Computed values

In2Ga4Al6As3P9 [P1] by GFN1-xTB (tight binding) => Hill shear modulus 30.60 GPa, polycrystalline Young's modulus (Hill) 79.93 GPa, frequency of the highest optical mode at Γ in the computed cell 403.8 cm⁻¹, ν_VRH 0.306, Vickers hardness (empirical model) 4.621 GPa, speed of sound (longitudinal, polycrystalline) 5.512 km s⁻¹
Ti4AlGeC2 [P-6m2], neutral aluminum on the germanium site, biaxially strained by -1.2% in the (0001) plane (ordered-cell indices), supercell of 32 atoms, chemical potentials of the pure elements by DFT (LDA) (remark: doubtful: it includes the strain energy of another functional's geometry) => formation enthalpy 0.44 eV
Pt2InAs [Pmn2_1], (100) facet, 3.7 Å thick by MACE-MPA-0 (machine-learned potential) => surface energy σ 0.60 J m-2
TiPtSi [Pnma], neutral silicon on the titanium site, 24-atom supercell, referenced to the pure elements by DFT-r2SCAN => formation enthalpy 4.15 eV